First-principles data

Crystal; Case; Theory; Remark; Result
thermal ALD of Ni2Si on Ni-terminated δ-Ni2Si(100) (axes b < a < c) from NiCp(NO), then SiH2Cl2; doses: 10 Pa for 2 s then 100 Pa for 10 s, with 5 s purges; a mean-field microkinetic model on rev-vdW-DF2 (worse than guessing on published processes); "this model missed its lab check; the precursor already loosens a ligand as it lands; the model has no sink for the precursor's carbon, so any that stays limits growth; some by-products' volatility is assumed; self-limited growth, off the film's composition, with solid Si3N4 favoured"; "net Ni GPC at 100 °C 2.0 atoms/nm²; net Si GPC at 100 °C 3.8 atoms/nm²"
three-pulse thermal ALD process for NiSi with Ni(CH2CHCH2)2 first, SiCl4 second and H2 third on Ni- and Si-co-terminated NiSi(111); doses: 10 Pa for 2 s then 100 Pa for 10 s then 100 Pa for 10 s, with 5 s purges; a mean-field microkinetic model on optB88-vdW//rev-vdW-DF2 (worse than guessing on published processes); "this model missed its lab check; growth from the precursor alone may be false; the model has no sink for the precursor's carbon, so any that stays limits growth; self-limited growth, off the film's composition, with solid C favoured"; "net Ni GPC at 300 °C 1.1 atoms/nm²; net Si GPC at 300 °C 0.00 atoms/nm²"
three-step thermal ALD of NiSi2 with NiCl2, Si2Cl6 and H2 pulses, in that order, on Si-terminated NiSi2(111); doses: 10 Pa for 2 s then 100 Pa for 10 s then 100 Pa for 10 s, with 5 s purges; a mean-field microkinetic model on r2SCAN+rVV10//rev-vdW-DF2 (worse than guessing on published processes); "this model missed its lab check; growth from the precursor alone may be false; some by-products' volatility is assumed; saturation is unsure, as dense layers rebuild the surface; no growth of NiSi2; that may be false, as this functional puts deposition too far uphill"; "net Ni GPC at 200 °C 0.00 atoms/nm²; net Si GPC at 200 °C 0.00 atoms/nm²"